K2La2Ti3O10 [I4/mmm], +1.6% biaxial strain in the (110) plane | DFT (PBE) | conduction-band effective mass 0.65 m_0
Li2SnTeO6 [R3] | r2SCAN meta-GGA | conduction-band effective mass 0.47 m_0
yttrium scandate [P6_3/mmc, no. 194], ε_[1-100] = +1.6%, uniaxial | DFT (PBEsol) | conduction-band effective mass 0.91 m_0
Cd4Se3Te [Cm, no. 8] | r2SCAN meta-GGA | conduction-band effective mass 0.09 m_0
ZrTe2I2, ultrathin sheet | r2SCAN meta-GGA | conduction-band effective mass 1.31 m_0
NaAgCuF4 [Pc, no. 7] | DFT-LDA (remark: doubtful) | conduction-band effective mass 2.66 m_0
CaPbZr2O6 [P4/mmm, no. 123] | DFT (PBEsol) (remark: doubtful) | conduction-band effective mass 0.45 m_0
Pb3ZrTi2O9 [Cmmm, no. 65] | r2SCAN meta-GGA (remark: doubtful) | conduction-band effective mass 0.75 m_0
InGaO3 [I4/mcm, no. 140], under an applied pressure of 7.5 GPa | r2SCAN meta-GGA | conduction-band effective mass 0.20 m_0
rock-salt rubidium hydride [Fm-3m, no. 225], under biaxial strain of -0.75% in the (001) plane | r2SCAN meta-GGA (remark: doubtful: the differences between the cells may be largely numerical noise or rounding) | conduction-band effective mass 0.48 m_0
ZrTi3O8 [C222], +1% uniaxial strain along [010] | GFN1-xTB (tight binding) (remark: doubtful) | conduction-band effective mass 1.26 m_0
CdZnSSe [P3m1] | rSCAN | conduction-band effective mass 0.14 m_0
tellurium tetrafluoride [P2_12_12_1, no. 19] | PBE+D3(BJ) | conduction-band effective mass 1.27 m_0
Zn2SSe [P3m1, no. 156], ε_[0001] = -1%, uniaxial | DFT (PBEsol) | conduction-band effective mass 0.13 m_0
β-silicon nitride [P6_3/m, no. 176], +2% biaxial (0001) strain at constant perpendicular cell length | GFN1-xTB (tight binding) | conduction-band effective mass 1.25 m_0; vs observed: Si3N4 (amorphous): electron mass = 0.5 m_e (film, approximate value)
Li2CO3 [C2/m] | DFT (PBEsol) | conduction-band effective mass 1.66 m_0